DFT results

Task: estimate the r2SCAN meta-GGA result for the (11-21) surface plane of CaCu5-type LaNi5.
Answer: work function φ 3.7 eV
Measurements on LaNi5 (phase not stated) find a work function of 3.47 eV (1200 to 1450 K, thermionic, at maximum emission current, thermionic emission).